Computed values

Ir₁₂Ru₃Co (#123) by r²SCAN => cobalt 3d density of states at the Fermi energy per eV per cobalt atom 0.83, ruthenium 4d density of states at the Fermi energy per eV per ruthenium atom 1.01, iridium 5d density of states at the Fermi energy per eV per iridium atom 0.69
Sn₂Rh₄YCa (#187) by r²SCAN => calcium 3d density of states at the Fermi energy per eV per calcium atom 0.29, yttrium 4d density of states at the Fermi energy per eV per yttrium atom 0.51, rhodium 4d density of states at the Fermi energy per eV per rhodium atom 0.57, tin 5s density of states at the Fermi energy per eV per tin atom 0.048, tin 5p density of states at the Fermi energy per eV per tin atom 0.47
Zn₄FeZr (#216) by r²SCAN => zirconium 4d density of states at the Fermi energy per eV per zirconium atom 0.80, iron 3d density of states at the Fermi energy per eV per iron atom 0.65, zinc 3d density of states at the Fermi energy per eV per zinc atom 0.010
Y₈P₃Te₃Se (#166) by r2SCAN+rVV10 => yttrium 4d density of states at the Fermi energy per eV per yttrium atom 0.61, phosphorus 3p density of states at the Fermi energy per eV per phosphorus atom 0.062, tellurium 5s density of states at the Fermi energy per eV per tellurium atom 0.004, tellurium 5p density of states at the Fermi energy per eV per tellurium atom 0.079, selenium 4p density of states at the Fermi energy per eV per selenium atom 0.037